BrClH2Sr2 in P4mm, +1.6% [100] uniaxial strain, lateral dimensions fixed
functional: HSE06@PBE
calculated E_gap: 5.08 eV

WMo7 in P2/m
functional: PBEsol
calculated E_gap: 0.00 eV

BaSrTi2O6 in Pm
functional: PBE+U
calculated E_gap: 2.47 eV
lab value: Ba0.5Sr0.5TiO3 (alloy, Pm-3m): optical gap 3.2 eV (film, spin-coated at 8000 rpm on Si(100), annealed 850 C, reflectance Tauc plot)

InAlGa2S6 in Cm
functional: PBEsol
calculated E_gap: 1.47 eV

hexagonal K3Bi in P63/mmc
functional: PBEsol0
calculated E_gap: 1.16 eV

ScPb2SbO6 in P4/mmm, -3% uniaxial strain along [110]
functional: PBE
calculated E_gap: 2.10 eV

Na2WO4 in Fd-3m, -1.5% uniaxial strain along [111]
functional: PBEsol
calculated E_gap: 4.99 eV

HfPtS4 in P2/m
functional: PBE
calculated E_gap: 0.69 eV